Simulation summary

The initial uptake of MoCl5 after the inhibitor benzenethiol (100 Pa; a layer with a one-molecule gap in each cell wherever it stays) on bare Mo(110) versus amorphous Si3N4 with 4.3 NH2 and 4.3 NH per nm² (gas-phase precursor at a pressure of 10 Pa) was studied in transition-state theory on rev-vdW-DF2//r²SCAN+rVV10 (no better than guessing on published processes) (remark: this method missed its lab check on sticking probabilities; first steps on ideal surfaces, not a film's selectivity; one patch of a glass that a learned potential made; the slab has a lower form; this approach missed its lab check on selectivity; uptake on Mo(110) may be too high; uptake on Si3N4 may be too high), where its log10 uptake rate on Mo(110) minus log10 uptake rate on Si3N4 at 250 °C equals 0.0, its log10 uptake rate on Mo(110) minus log10 uptake rate on Si3N4 at 400 °C equals 0.5 and its log10 uptake rate on Mo(110) minus log10 uptake rate on Si3N4 at 550 °C equals 2.4.